Relaxed structures from a DFT study of interstitial N near the interface of SiO2 on Si3N4

They can include metastable forms and reference structures, such as a clean host or a free molecule. Learned potentials proposed many of the starting structures, and made any amorphous part.

A periodic cell (H11N82O75Si97, net moment 1 μB), relaxed in r2SCAN:
265
Lattice="11.3 0 0 0 11.3 0 0.0291 0.0511 25.4063" pbc="T T T"
O 6.306 10.122 0.135
Si 6.88 8.602 0.23
N 1.792 6.426 0.325
Si 3.223 9.708 0.31
O 10.51 10.561 0.311
O 9.004 5.869 0.403
N 10.721 7.841 0.422
Si 9.644 2.227 0.683
O 4.993 5.906 0.799
N 4.193 8.338 0.806
O 11.104 2.914 0.921
N 1.683 9.24 0.872
Si 1.168 1.977 1.076
Si 6.125 4.786 1.095
N 3.783 11.125 1.091
N 8.319 3.079 1.29
Si 3.489 3.799 1.34
Si 5.518 10.894 1.281
Si 10.019 6.603 1.421
N 6.276 1.021 1.619
O 2.564 2.513 1.699
N 5.098 3.495 1.743
N 9.269 0.842 1.82
N 6.643 7.948 1.82
Si 10.623 11.098 1.878
N 11.213 5.491 2.005
Si 1.536 6.108 1.955
Si 7.787 1.577 2.073
N 0.677 0.854 2.232
N 2.725 4.943 2.336
N 7.114 5.269 2.44
Si 5.041 8.393 2.363
Si 1.312 9.173 2.57
Si 5.532 2.136 2.734
Si 8.046 3.879 2.796
N 10.986 9.744 2.85
N 5.215 10.032 2.798
N 9.16 7.104 2.905
H 10.277 9.022 2.933
Si 3.767 10.998 2.889
Si 7.404 6.915 2.954
N 1.487 7.524 3.061
N 7.092 2.528 3.411
Si 10.985 4.612 3.462
H 3.638 6.857 3.461
N 2.389 10.165 3.512
N 4.319 1.245 3.643
N 0.879 3.418 3.748
N 9.493 3.847 3.737
N 4.411 7.467 3.679
Si 0.705 1.686 3.834
Si 2.386 4.231 3.853
H 9.722 1.879 4.088
N 10.455 1.283 4.44
Si 9.665 6.723 4.545
N 11.167 5.997 4.645
N 6.831 7.382 4.58
N 2.421 5.662 4.729
Si 1.351 6.915 4.715
N 1.961 1.136 4.901
N 3.441 3.519 4.995
Si 3.528 1.855 5.107
N 8.444 5.559 5.123
Si 1.892 10.71 5.092
H 7.413 2.456 5.197
Si 5.247 7.207 5.155
Si 9.027 4.019 5.452
N 0.322 10.413 5.662
Si 10.271 0.313 5.771
Si 7.789 6.851 5.927
N 9.27 7.785 5.854
N 8.059 2.711 5.955
Si 3.313 4.987 5.96
N 4.871 5.668 6.023
N 1.857 7.707 6.197
N 3.074 10.149 6.237
H 10.873 4.976 6.343
N 8.909 10.689 6.269
H 5.553 10.677 6.421
N 5.067 8.279 6.55
N 10.189 4.286 6.632
N 4.178 1.538 6.687
Si 3.357 8.529 6.788
Si 9.293 9.095 6.895
Si 4.283 11.136 6.971
N 10.733 0.868 7.297
N 2.278 5.185 7.367
Si 5.793 5.282 7.439
N 7.006 6.563 7.405
Si 0.36 10.657 7.367
Si 7.464 2.499 7.544
N 6.062 3.556 7.649
Si 1.823 6.809 7.732
Si 7.978 10.908 7.749
N 7.696 9.171 7.752
N 6.794 0.882 7.917
Si 6.329 8.147 7.856
N 10.76 9.308 7.946
N 1.632 0.23 8.136
Si 4.673 2.564 8.084
Si 10.252 3.806 8.23
N 0.588 3.174 8.264
N 3.161 7.705 8.32
Si 0.527 1.512 8.394
N 8.923 2.733 8.494
Si 1.955 4.081 8.625
N 4.215 10.86 8.701
N 3.268 3.112 8.875
N 4.902 5.561 8.856
N 0.577 6.977 8.933
Si 5.66 0.392 9.238
N 8.878 11.187 9.186
Si 0.239 8.634 9.296
Si 4.292 7.037 9.443
Si 2.592 10.996 9.431
N 5.612 8.168 9.466
Si 9.396 1.49 9.582
N 10.212 4.875 9.568
H 5.271 5.004 9.619
N 5.098 1.882 9.711
N 1.691 9.578 9.865
N 11.078 1.298 9.955
H 9.349 4.875 10.093
N 1.696 4.853 10.155
Si 0.231 5.762 10.187
N 6.466 10.671 10.298
Si 3.569 2.329 10.415
N 2.407 1.033 10.66
Si 8.05 11.208 10.674
Si 5.856 9.167 10.844
N 10.889 8.73 10.881
N 8.421 1.615 10.97
N 3.854 6.527 11.037
H 8.776 7.096 11.002
Si 2.911 5.057 11.342
Si 0.637 0.916 11.359
Si 1.156 9.262 11.463
N 3.672 3.52 11.703
Si 9.95 7.581 11.741
N 11.135 6.285 11.813
O 7.032 8.782 11.933
N 4.456 9.213 11.915
N 8.699 10.803 12.237
Si 3.744 7.677 12.319
N 0.931 10.739 12.262
N 2.014 8.046 12.375
Si 9.062 1.224 12.487
N 10.767 1.664 12.578
O 2.198 5.453 12.76
O 5.627 4.793 12.93
Si 1.12 6.653 12.902
Si 7.421 9.992 12.996
N 6.07 11.118 13.031
Si 4.528 3.608 13.244
N 9.596 8.201 13.296
Si 4.598 10.292 13.316
H 10.161 9.025 13.484
O 3.269 11.207 13.505
O 5.372 2.302 13.64
O 8.012 1.694 13.664
N 4.624 7.091 13.771
Si 1.701 10.848 13.774
Si 5.99 6.011 13.934
O 7.439 6.798 13.912
Si 6.482 1.198 13.966
Si 0.095 1.994 14.11
O 1.133 3.228 14.176
O 0.796 6.933 14.479
Si 8.405 7.995 14.505
O 0.94 0.691 14.599
O 3.574 3.912 14.566
O 1.522 9.492 14.587
N 7.559 9.491 14.636
N 4.833 9.589 14.904
O 10.208 2.256 15.155
O 6.166 5.211 15.349
Si 4.475 7.963 15.264
Si 2.22 3.473 15.369
Si 1.483 8.101 15.388
O 6.381 0.57 15.477
Si 6.285 10.226 15.625
O 2.984 7.699 15.828
O 9.127 7.846 15.935
O 2.487 2.067 16.157
O 5.567 7.426 16.369
O 1.493 4.471 16.474
Si 6.328 6.019 16.741
O 0.689 8.44 16.744
Si 10.191 2.149 16.761
O 10.593 5.98 16.888
O 1.883 10.81 17.136
Si 1.719 1.123 17.249
O 8.778 1.533 17.176
Si 9.315 6.9 17.226
O 6.223 9.957 17.231
O 0.124 1.266 17.268
O 7.846 6.181 17.305
Si 0.19 4.766 17.447
O 10.403 3.573 17.45
O 5.542 5.162 17.829
Si 1.102 9.57 17.828
O 4.755 2.779 18.382
Si 8.005 1.767 18.567
O 7.346 3.247 18.568
O 9.658 7.634 18.631
O 11.036 9.907 18.631
Si 5.868 10.747 18.607
O 4.4 0.123 18.677
O 6.849 0.697 18.733
O 2.335 1.624 18.656
Si 5.873 3.89 18.756
O 2.285 9 18.869
O 0.593 5.012 18.989
Si 3.888 1.607 19.09
N 1.712 7.842 19.336
Si 10.029 8.953 19.497
O 9.052 1.479 19.757
O 8.598 9.637 19.804
O 6.053 9.812 19.925
O 5.825 4.485 20.25
O 3.871 6.343 20.368
Si 0.745 4.773 20.583
O 3.969 1.965 20.664
O 1.861 3.609 20.735
Si 2.517 7.159 20.731
Si 7.379 9.803 20.868
O 10.704 8.799 20.976
Si 4.914 5.411 21.2
O 1.366 6.13 21.247
Si 8.953 0.941 21.282
O 10.635 4.364 21.314
Si 3.16 3.06 21.532
O 10.263 0.06 21.631
O 7.659 11.27 21.552
O 2.908 8.328 21.79
O 4.053 4.321 22.044
O 7.265 8.62 21.975
O 8.911 2.328 22.12
O 5.855 6.362 22.075
Si 10.892 9.958 22.121
O 1.176 10.246 22.357
Si 10.025 3.438 22.529
O 2.645 2.28 22.824
Si 6.845 7.334 22.896
Si 2.212 9.17 22.977
O 11.268 2.565 23.063
O 8.151 6.464 23.321
O 10.169 9.425 23.467
Si 1.415 2.814 23.698
O 9.344 4.267 23.748
O 1.474 4.496 23.758
O 1.27 8.13 23.795
O 3.677 6.483 23.996
O 3.245 9.799 24.065
N 6.115 7.752 24.389
Si 8.349 5.323 24.47
Si 2.541 5.432 24.574
H 9.531 1.776 24.728
O 1.532 1.777 24.939
O 6.92 4.746 25.031
Si 4.701 7.133 25.124
Si 9.973 9.242 25.061
O 3.38 4.19 25.195
O 8.447 8.867 25.306
Si 1.079 7.957 25.382

A periodic cell (H11N82O75Si97, net moment 1 μB), relaxed in r2SCAN:
265
Lattice="11.3 0 0 0 11.3 0 0.0291 0.0511 25.4063" pbc="T T T"
O 6.306 10.135 0.137
Si 6.867 8.611 0.239
N 1.795 6.464 0.331
Si 3.219 9.738 0.309
O 10.492 10.577 0.335
O 8.968 5.912 0.38
N 10.732 7.848 0.416
Si 9.64 2.235 0.703
O 4.968 5.93 0.817
N 4.186 8.366 0.807
O 11.102 2.921 0.926
N 1.675 9.267 0.861
Si 1.166 1.984 1.068
Si 6.094 4.805 1.117
N 3.783 11.148 1.095
N 8.317 3.092 1.296
Si 3.469 3.816 1.33
Si 5.518 10.909 1.283
Si 10.01 6.61 1.404
N 6.27 1.04 1.618
O 2.559 2.522 1.693
N 5.075 3.512 1.749
N 6.627 7.955 1.825
N 9.263 0.858 1.85
Si 10.616 11.113 1.898
N 11.201 5.496 1.988
Si 1.522 6.127 1.952
Si 7.778 1.594 2.083
N 0.678 0.862 2.23
N 2.706 4.955 2.331
N 7.103 5.28 2.446
Si 5.032 8.409 2.369
Si 1.309 9.184 2.563
Si 5.519 2.152 2.734
Si 8.039 3.892 2.802
N 5.215 10.047 2.8
N 9.156 7.111 2.894
H 10.276 9.03 2.946
N 10.985 9.752 2.857
Si 3.766 11.011 2.889
Si 7.4 6.926 2.953
N 1.482 7.535 3.062
N 7.077 2.548 3.415
Si 10.984 4.61 3.447
H 3.633 6.871 3.467
N 2.39 10.172 3.504
N 4.314 1.254 3.641
N 0.88 3.42 3.745
N 9.496 3.844 3.732
N 4.407 7.479 3.685
Si 0.712 1.69 3.835
Si 2.385 4.238 3.85
H 9.725 1.861 4.088
N 10.466 1.28 4.446
Si 9.668 6.719 4.53
N 11.171 5.994 4.63
N 6.835 7.385 4.58
N 2.427 5.666 4.729
Si 1.353 6.917 4.715
N 1.963 1.134 4.904
N 3.439 3.518 4.99
Si 3.529 1.855 5.107
N 8.448 5.553 5.108
Si 1.9 10.705 5.089
H 7.423 2.46 5.195
Si 5.251 7.205 5.154
Si 9.04 4.018 5.451
N 0.333 10.398 5.66
Si 10.287 0.299 5.771
N 9.28 7.774 5.845
Si 7.798 6.843 5.92
N 8.075 2.705 5.951
Si 3.32 4.984 5.957
N 4.881 5.659 6.015
N 1.86 7.699 6.205
N 3.088 10.137 6.225
N 8.924 10.675 6.263
H 10.867 5 6.355
H 5.57 10.671 6.396
N 10.189 4.303 6.643
N 5.075 8.269 6.551
N 4.188 1.528 6.68
Si 3.364 8.518 6.79
Si 9.306 9.079 6.889
Si 4.3 11.123 6.955
N 10.749 0.849 7.299
N 2.289 5.171 7.367
Si 5.806 5.265 7.428
N 7.018 6.547 7.396
Si 0.372 10.635 7.366
Si 7.482 2.485 7.54
N 6.076 3.538 7.643
Si 1.834 6.793 7.736
N 7.707 9.155 7.741
Si 7.99 10.891 7.739
Si 6.342 8.129 7.848
N 6.811 0.867 7.909
N 10.772 9.286 7.943
N 1.652 0.205 8.127
Si 4.687 2.547 8.079
Si 10.267 3.797 8.234
N 0.6 3.157 8.258
N 3.175 7.687 8.32
Si 0.552 1.492 8.389
N 8.945 2.713 8.486
Si 1.967 4.064 8.623
N 4.236 10.835 8.685
N 4.913 5.538 8.845
N 3.277 3.089 8.871
N 0.588 6.953 8.938
Si 5.679 0.37 9.229
N 8.899 11.161 9.172
Si 0.248 8.609 9.294
Si 4.309 7.013 9.437
Si 2.613 10.964 9.42
N 5.635 8.139 9.459
Si 9.43 1.46 9.561
N 10.227 4.855 9.585
H 5.281 4.978 9.606
N 5.11 1.858 9.703
N 11.109 1.264 9.949
N 1.707 9.549 9.857
H 9.376 4.822 10.126
N 1.709 4.832 10.156
Si 0.248 5.743 10.203
N 6.493 10.648 10.283
Si 3.578 2.298 10.406
N 2.429 0.993 10.654
Si 8.077 11.191 10.662
Si 5.899 9.136 10.83
N 8.457 1.594 10.949
N 10.91 8.699 10.884
N 3.87 6.495 11.03
H 8.803 7.058 11.036
Si 2.922 5.031 11.342
Si 0.667 0.868 11.355
Si 1.184 9.222 11.457
N 3.665 3.485 11.695
N 11.172 6.266 11.84
Si 9.98 7.554 11.762
O 7.082 8.763 11.919
N 4.503 9.171 11.896
N 8.736 10.788 12.225
Si 3.781 7.646 12.308
N 0.968 10.687 12.269
N 2.052 8.024 12.386
Si 9.091 1.21 12.47
N 10.811 1.608 12.567
O 2.223 5.422 12.771
O 5.607 4.747 12.933
Si 1.159 6.636 12.937
Si 7.467 9.973 12.986
N 6.116 11.095 13.004
Si 4.503 3.56 13.242
N 9.632 8.179 13.318
Si 4.659 10.251 13.286
H 10.205 8.995 13.514
O 3.329 11.151 13.452
O 8.007 1.725 13.597
O 5.354 2.258 13.625
N 4.677 7.068 13.748
Si 1.781 10.772 13.761
Si 6.503 1.187 13.927
Si 6.024 5.972 13.911
O 7.473 6.772 13.903
Si 0.097 1.837 14.132
O 0.952 3.191 14.354
O 3.505 3.808 14.544
O 0.867 6.926 14.523
Si 8.425 7.979 14.513
O 1.109 0.661 14.575
N 7.59 9.482 14.63
O 1.594 9.46 14.652
N 4.881 9.573 14.884
O 10.14 1.673 15.119
Si 4.558 7.943 15.239
O 6.21 5.168 15.322
O 6.427 0.571 15.445
Si 2.178 3.42 15.416
Si 1.581 8.067 15.46
Si 6.317 10.233 15.615
O 3.094 7.645 15.835
O 9.122 7.856 15.963
O 2.45 2.042 16.251
O 5.686 7.424 16.319
O 1.552 4.507 16.496
Si 10.151 2.031 16.683
Si 6.388 5.99 16.703
O 10.322 3.614 16.785
O 10.653 6.058 16.915
O 0.899 8.367 16.887
Si 9.33 6.906 17.247
O 6.206 10.01 17.227
O 8.757 1.565 17.29
Si 0.111 4.694 17.267
O 7.896 6.118 17.297
O 1.89 10.793 17.304
Si 1.697 1.107 17.367
O 0.107 1.351 17.419
O 5.545 5.161 17.764
Si 1.31 9.455 18.029
O 4.756 2.797 18.379
Si 5.869 10.767 18.626
O 2.337 1.638 18.748
Si 7.982 1.813 18.67
O 7.316 3.289 18.692
O 9.622 7.625 18.67
O 4.412 0.158 18.78
O 6.85 0.711 18.799
Si 5.834 3.943 18.768
O 11.197 9.767 18.779
O 0.227 4.549 18.867
O 2.479 8.889 19.034
Si 3.896 1.655 19.143
Si 10.058 8.908 19.562
O 8.641 9.658 19.817
O 9.005 1.55 19.884
O 6.072 9.758 19.888
N 1.209 6.924 20.03
O 3.918 6.753 20.131
O 5.682 4.652 20.203
Si 2.695 7.831 20.261
Si 0.418 4.517 20.451
O 3.953 2.136 20.687
O 1.617 3.488 20.743
Si 7.384 9.764 20.849
Si 4.75 5.672 21.04
O 0.987 5.988 21.002
O 10.662 8.751 21.072
O 10.358 4.18 21.274
Si 8.88 0.9 21.364
Si 3.034 3.206 21.476
O 7.591 11.221 21.567
O 2.947 8.592 21.68
O 10.204 11.33 21.659
O 3.729 4.644 21.78
O 5.705 6.478 22.043
O 7.283 8.586 21.957
Si 10.853 9.95 22.172
O 8.805 2.198 22.324
O 1.12 10.306 22.409
Si 9.911 3.346 22.61
O 2.679 2.467 22.848
Si 6.787 7.33 22.878
Si 2.218 9.252 22.959
O 11.25 2.588 23.085
O 8.055 6.389 23.274
O 10.141 9.419 23.513
Si 1.396 2.888 23.711
O 9.297 4.239 23.809
O 1.41 4.57 23.784
O 1.328 8.147 23.763
O 3.669 6.514 24
O 3.246 9.857 24.066
N 6.107 7.763 24.394
Si 8.293 5.317 24.48
Si 2.523 5.474 24.573
H 9.533 1.756 24.76
O 1.538 1.817 24.925
O 6.875 4.742 25.055
Si 4.687 7.154 25.133
Si 9.96 9.251 25.102
O 3.354 4.217 25.184
Si 1.087 7.985 25.357
O 8.441 8.862 25.356

A periodic cell (H11N82O75Si97, net moment 1 μB), relaxed in r2SCAN:
265
Lattice="11.3 0 0 0 11.3 0 0.0291 0.0511 25.4063" pbc="T T T"
Si 1.059 7.921 0.004
Si 6.896 8.62 0.243
O 6.312 10.134 0.151
N 1.807 6.444 0.348
Si 3.225 9.729 0.346
O 10.531 10.566 0.295
O 9.03 5.858 0.415
N 10.724 7.849 0.426
Si 9.649 2.238 0.674
O 5.006 5.915 0.813
N 4.2 8.354 0.821
O 11.106 2.927 0.925
N 1.688 9.251 0.901
Si 1.175 1.996 1.074
Si 6.14 4.794 1.092
N 3.789 11.142 1.121
N 8.322 3.085 1.283
Si 3.498 3.806 1.349
Si 5.523 10.901 1.3
Si 10.033 6.609 1.431
N 6.281 1.028 1.625
O 2.571 2.521 1.707
N 5.11 3.501 1.741
N 9.275 0.846 1.8
N 6.657 7.961 1.83
Si 10.633 11.104 1.863
N 11.227 5.497 2.016
Si 1.548 6.116 1.974
Si 7.795 1.583 2.068
N 0.685 0.861 2.222
N 2.737 4.949 2.348
N 7.125 5.275 2.438
Si 5.053 8.402 2.377
Si 1.313 9.181 2.592
Si 5.541 2.144 2.739
Si 8.055 3.884 2.792
N 10.985 9.756 2.849
N 5.226 10.038 2.818
N 9.168 7.104 2.914
Si 3.777 11.005 2.912
Si 7.412 6.918 2.961
H 10.273 9.04 2.95
N 1.487 7.531 3.081
N 7.103 2.535 3.409
Si 10.992 4.61 3.467
H 3.643 6.864 3.461
N 2.395 10.17 3.525
N 4.329 1.253 3.654
N 0.885 3.415 3.749
N 9.5 3.845 3.733
N 4.417 7.469 3.684
Si 0.71 1.683 3.832
Si 2.391 4.23 3.86
H 9.727 1.876 4.081
N 10.457 1.276 4.432
Si 9.666 6.713 4.553
N 6.832 7.377 4.587
N 2.423 5.661 4.735
N 11.169 5.989 4.656
Si 1.35 6.912 4.729
N 1.963 1.136 4.905
N 3.443 3.517 5.002
Si 3.529 1.855 5.114
N 8.444 5.548 5.126
Si 1.892 10.71 5.102
H 7.409 2.446 5.193
Si 5.247 7.203 5.161
Si 9.024 4.005 5.446
N 0.318 10.406 5.657
Si 10.265 0.305 5.763
Si 7.788 6.839 5.932
N 9.268 7.773 5.858
N 8.056 2.697 5.951
Si 3.315 4.984 5.965
N 4.873 5.662 6.025
N 1.854 7.702 6.209
N 3.071 10.139 6.243
H 10.878 4.95 6.337
N 8.901 10.68 6.261
H 5.551 10.668 6.412
N 10.192 4.26 6.622
N 5.063 8.271 6.557
N 4.177 1.529 6.69
Si 3.354 8.52 6.8
Si 9.282 9.087 6.89
Si 4.283 11.126 6.969
N 10.722 0.857 7.291
N 2.276 5.174 7.367
Si 5.794 5.27 7.441
N 7.005 6.553 7.41
Si 0.348 10.646 7.361
Si 7.459 2.484 7.541
N 6.06 3.543 7.647
Si 1.821 6.797 7.737
N 7.688 9.162 7.747
Si 7.97 10.898 7.744
N 6.786 0.869 7.915
Si 6.324 8.135 7.861
N 10.744 9.299 7.935
N 1.625 0.221 8.122
Si 4.671 2.553 8.086
Si 10.246 3.786 8.22
N 0.585 3.161 8.259
N 3.16 7.687 8.33
Si 0.519 1.5 8.386
N 8.915 2.715 8.492
Si 1.951 4.068 8.621
N 4.209 10.844 8.697
N 3.265 3.102 8.874
N 4.903 5.543 8.859
N 0.562 6.963 8.921
Si 5.654 0.376 9.238
N 8.868 11.172 9.184
Si 0.217 8.618 9.282
Si 2.58 10.979 9.417
Si 4.292 7.016 9.45
N 5.607 8.152 9.471
Si 9.386 1.474 9.582
N 10.2 4.86 9.55
H 5.273 4.984 9.62
N 5.092 1.866 9.709
N 1.667 9.564 9.84
N 11.069 1.285 9.946
N 1.69 4.845 10.147
H 9.346 4.843 10.088
Si 0.217 5.745 10.169
N 6.456 10.654 10.299
Si 3.56 2.308 10.409
N 2.396 1.015 10.643
Si 8.043 11.186 10.674
Si 5.842 9.152 10.848
N 10.865 8.714 10.869
N 8.418 1.592 10.975
N 3.864 6.498 11.046
H 8.75 7.083 10.978
Si 0.634 0.894 11.343
Si 2.908 5.032 11.337
Si 1.139 9.238 11.437
N 3.659 3.49 11.702
Si 9.921 7.56 11.725
N 11.102 6.257 11.789
O 7.016 8.762 11.935
N 4.439 9.196 11.923
N 0.947 10.717 12.238
N 8.692 10.773 12.235
Si 3.72 7.66 12.316
N 1.988 7.996 12.304
Si 9.061 1.19 12.489
N 10.767 1.619 12.576
O 2.175 5.412 12.748
O 5.571 4.789 12.945
Si 1.101 6.617 12.855
Si 7.413 9.967 13
N 6.072 11.095 13.034
Si 4.509 3.571 13.248
N 9.55 8.162 13.287
Si 4.591 10.288 13.316
H 10.129 8.97 13.499
O 3.303 11.276 13.456
O 5.395 2.289 13.624
O 8.021 1.657 13.675
Si 1.752 10.848 13.726
N 4.547 7.082 13.801
O 7.371 6.778 13.901
Si 6.485 1.173 13.969
Si 5.92 6.005 13.952
Si 0.098 1.92 14.111
O 1.154 3.135 14.167
O 0.777 6.926 14.42
Si 8.354 7.956 14.496
O 1.742 9.452 14.476
O 0.924 0.602 14.602
O 3.566 3.833 14.585
N 7.528 9.463 14.642
N 4.791 9.583 14.914
O 10.22 2.202 15.159
Si 4.395 7.961 15.296
Si 1.447 8.112 15.307
Si 2.214 3.385 15.382
O 6.103 5.21 15.368
O 6.364 0.548 15.481
Si 6.254 10.204 15.634
O 2.903 7.693 15.891
O 9.057 7.779 15.927
O 2.455 1.976 16.188
O 1.475 4.412 16.449
O 5.498 7.421 16.395
O 0.428 8.597 16.448
Si 10.194 2.083 16.762
Si 6.267 6.015 16.76
O 10.543 5.922 16.871
O 8.759 1.498 17.148
Si 9.267 6.847 17.219
O 6.184 9.948 17.247
Si 1.7 1.032 17.302
O 0.102 1.162 17.267
O 7.789 6.15 17.327
O 1.882 10.704 17.285
Si 0.176 4.726 17.42
O 10.425 3.501 17.459
Si 0.93 9.458 17.731
O 5.49 5.154 17.852
O 4.734 2.773 18.384
Si 7.994 1.75 18.54
O 7.334 3.23 18.527
O 9.622 7.59 18.623
N 1.667 8.118 18.589
O 10.906 9.894 18.567
Si 5.839 10.75 18.621
O 4.373 0.13 18.692
O 6.831 0.692 18.733
O 2.301 1.611 18.689
Si 5.864 3.875 18.752
O 0.592 5.014 18.945
Si 3.862 1.613 19.105
Si 9.951 8.933 19.473
O 2.467 8.481 19.626
O 9.062 1.46 19.711
O 8.527 9.607 19.795
O 6.012 9.85 19.968
O 5.871 4.46 20.253
O 3.978 6.367 20.388
Si 0.808 4.903 20.537
O 3.963 1.998 20.67
O 1.944 3.767 20.743
Si 2.713 7.292 20.767
O 10.677 8.794 20.929
Si 7.352 9.839 20.891
O 1.417 6.348 21.028
Si 4.997 5.407 21.218
Si 8.998 0.963 21.252
O 10.726 4.492 21.333
Si 3.197 3.121 21.539
O 7.693 11.306 21.548
O 10.295 0.06 21.607
O 8.986 2.385 22.036
O 3.092 8.287 21.985
O 7.253 8.669 22.013
O 4.131 4.339 22.078
O 5.944 6.349 22.092
Si 10.91 9.939 22.082
O 1.21 10.179 22.285
Si 10.072 3.511 22.488
O 2.652 2.331 22.811
Si 6.875 7.365 22.923
O 11.293 2.621 23.043
Si 2.249 9.182 23.022
O 8.2 6.529 23.357
O 10.199 9.426 23.446
Si 1.432 2.868 23.693
O 9.348 4.3 23.711
O 1.496 4.554 23.74
O 1.287 8.155 23.828
O 3.701 6.493 24.02
O 3.228 9.877 24.112
N 6.128 7.768 24.408
Si 8.372 5.348 24.47
Si 2.558 5.459 24.594
H 9.547 1.803 24.711
O 1.543 1.828 24.931
O 6.937 4.772 25.025
Si 9.989 9.248 25.043
Si 4.717 7.149 25.144
O 3.375 4.197 25.205
O 8.458 8.893 25.294
